{"formula": "rutile TiO2 with 2 In for Ti and 1 Mo for Ti in 8 formula units", "case": "lowest arrangement found, stress-free, space group Imm2, the ideal rutile cell's axes a ≤ b", "xc": "LDA", "remark": "the same calculation in r2SCAN+rVV10 missed its lab check; the cell is polar, so this may be a frozen ferroelectric's response; undoped rutile TiO2 comes out much too soft", "soft-mode wavenumber along a [cm⁻¹]": 83, "wavenumber of the soft transverse optical phonon polarised along b [cm⁻¹]": 83, "soft-mode wavenumber along c [cm⁻¹]": 72, "a-axis soft-mode contribution normalized to the a-axis ionic dielectric constant": 0.36, "soft-mode fraction of the ionic dielectric tensor component ε_ion,bb": 0.36, "soft-mode dielectric strength normalised to the sum over all polar phonons (E ∥ c)": 0.31}
{"formula": "the Ru vacancy on Si-terminated CsCl-type RuSi(210)", "case": "ideal cut, lowest-energy termination", "xc": "r2SCAN + transition-state theory with r2SCAN vibrations", "remark": "this method missed its lab check on pure metals' adatoms; this ideal face wouldn't be stable in equilibrium", "log₁₀(D∥ / cm² s⁻¹) of the defect at 300 °C, parallel to [001]": -10.0}
{"formula": "BuNH2 adsorbed on Mo(110), with half a layer of O in threefold hollows (2×1)", "case": "coverage 0.89 per nm², intact", "xc": "rev-vdW-DF2", "remark": "not checked against measurements", "adsorption energy (negative if bound) [eV]": -1.46}
{"formula": "ZrO2", "sg": "Pca21", "case": "interstitial Mn", "xc": "DD-RSH-CAM", "remark": "this charge state isn't settled", "r_min(Mn–O), charge state q = -1 [Å]": 1.98, "r_min(Mn–O), charge state q = -2 [Å]": 1.98, "r_min(Mn–O), charge state q = -3 [Å]": 2.09}
{"formula": "Sc-doped polar orthorhombic Hf₀.₅Zr₀.₅O₂ (Pca2₁) with Sc on 6.25% of cation sites and charge-compensating vacancies on 1.56% of O sites", "case": "polar-phase (111) in-plane lattice, ε∥ = +2%, this phase in its lowest-energy epitaxial orientation, single quasirandom Hf₁₅Zr₁₅Sc₂O₆₃ supercell", "xc": "r2SCAN+rVV10", "remark": "not checked against measurements", "theoretical band gap (counting any defect levels) [eV]": 3.91}
{"formula": "Sr₃Ti₂O₇:Zr (Ruddlesden-Popper structure, 2 Zr in place of Ti per 2 f.u.)", "case": "lowest arrangement found, stress-free, space group P21/m, the ideal Ruddlesden-Popper cell's axes a ≤ b", "xc": "r2SCAN+rVV10", "remark": "not checked against measurements; its symmetry isn't settled", "unit-cell dimension a [Å]": 4.011, "b-axis length [Å]": 4.011, "c-axis length [Å]": 20.503, "V/Z [Å^3]": 164.95, "mean bridging-anion bond angle between neighbouring octahedra [deg]": 168.8, "largest departure of a unit-cell angle from 90° [deg]": 0.5}
{"formula": "amorphous TiO₂ surface with an OH density of 4.1 nm⁻²", "case": "TiCl4 adsorbed on a full inhibitor layer of bis(dimethylamino)dimethylsilane (bound by SiMe2(NMe2)2 + H* → SiC4H12N* + C2H7N; 2.0 per nm²), less one molecule per cell,, 1.46 nm² surface unit cell, gas-phase pressure of 10 Pa", "xc": "transition-state theory on rev-vdW-DF2//r2SCAN+rVV10", "remark": "not checked against measurements; one patch of a glass that a learned potential made; with estimated vibrations", "log10 of the equilibrium fractional coverage by the intact molecule at 250 °C, ignoring reactions": -4.9}
{"formula": "NiSi", "sg": "Pnma", "case": "(101) surface, outer planes as cut: Si/Si/Si/Si at depths of 0.0/0.6/1.4/2.0 Å, axes: 5.2 × 3.4 × 5.6 Å", "xc": "RPBE//rev-vdW-DF2", "remark": "not checked against measurements", "surface energy per unit area (at mid-range chemical potentials) [J/m^2]": 2.06}
{"formula": "the aqueous cleavage of the Ge-O bond of GeH2(SiH3)-OH (a cluster model of SiGe) by HF2⁻", "case": "3 further explicit waters, etchant at 1 mol/L, associative path", "xc": "DLPNO-CCSD(T)/CBS//B3LYP-D4 plus ωB97M-V/SMD solvation", "remark": "this method missed its lab check", "Gibbs free energy of activation ΔG‡ at 25 °C for the greatest climb from the reactants or any previously reached minimum [kJ/mol]": 65.5, "log10 of the Eyring rate constant per bond (s⁻¹) at 25 °C and 1 M etchant": 1.3}
{"formula": "the reaction SiH2Cl* → SiH2* + Cl* on Si-terminated tetragonal WSi2(112)", "xc": "harmonic transition-state theory on r2SCAN+rVV10//rev-vdW-DF2", "remark": "the same calculation in rev-vdW-DF2 missed its lab check on barriers", "log10 of the rate constant of the forward reaction in s⁻¹ at 200 °C": 6.1, "log10 of the rate constant of the forward reaction in s⁻¹ at 300 °C": 7.1, "log10 of the rate constant of the forward reaction in s⁻¹ at 400 °C": 7.9, "log10 of the site-normalized backward rate constant in s⁻¹ at unit coverages, 300 °C": 1.9}
{"formula": "the aqueous cleavage of the Si-C bond of Si(OH)3-CH(SiH3)2 (a cluster model of SiC or SiCO) by acid hydrolysis with H3O⁺", "case": "3 further explicit waters, etchant at 1 mol/L, an alternative to the lowest path found, direct path with no adduct", "xc": "PBE0-D3(BJ)/SMD//B3LYP-D4", "remark": "this method missed its lab check; probably too high, as the hydronium must stay beside the bond", "Gibbs free energy of activation ΔG‡ at 25 °C for the greatest climb from the reactants or any previously reached minimum [kJ/mol]": 170.3}
{"formula": "intermediate formed en route from Rh(CH₂CHCH₂)(CO)₂ and Si₂H₆ to Rh(SiH₃)(CO)₂ and SiH₃CH₂CHCH₂ in the gas phase", "case": "2S+1 = 1, sole reacting bonds present: Rh–C (reactant side), Rh–Si (product side)", "xc": "r2SCAN-D4//ωB97X-D3(BJ)", "remark": "not checked against measurements", "ΔH(298 K) relative to separated reactants [kJ/mol]": -60.9}
{"formula": "V_O–2F complex near the a-SiO₂/a-InGaZnO₄ interface in model 2", "case": "3.2 Å from interface 1 on the amorphous InGaZnO₄ side", "xc": "r²SCAN", "remark": "one site in one model; includes a wider rearrangement of the stack; not checked against measurements", "dissociation energy into 2 separate interstitial F atoms 7.0 Å into amorphous InGaZnO₄ (positive if bound), Fermi level at the conduction band minimum of amorphous InGaZnO₄ [eV]": 3.13}
{"formula": "gas-phase dissociative electron attachment e⁻ + Al(SiMe3)Cl2 → AlCl2 + SiMe3⁻", "xc": "ωB97M-V//ωB97X-D3(BJ)", "remark": "not checked against measurements", "0 K thermochemical threshold energy [eV]": 2.25}
{"formula": "AlF₃* on Al-terminated RuAl(100)", "xc": "rev-vdW-DF2", "shortest Al-Ru distance (adsorbate Al, surface Ru) [Å]": 2.53, "shortest bond between an Al atom of the adsorbate and an Al atom of the surface [Å]": 2.67, "shortest F-Al distance (adsorbate F, surface Al) [Å]": 1.90, "maximum Al-F bond length within the adsorbate [Å]": 1.82}
{"formula": "interstitial O in a stack of orthorhombic Hf0.5Zr0.5O2 between W(001) electrodes with 6.0 more O per nm²", "case": "7.1 Å from the electrode's outer plane at interface 1, in the orthorhombic Hf0.5Zr0.5O2, 7.5×10¹³ per cm²", "xc": "LAK", "remark": "one site in one model; the defect moves or rebonds away from this site", "defect charge q for the Fermi level at that of the electrode [e]": -2, "change in the electrode's Bader electron count caused by the defect": -1.06, "Bader charge on O [e]": -1.37}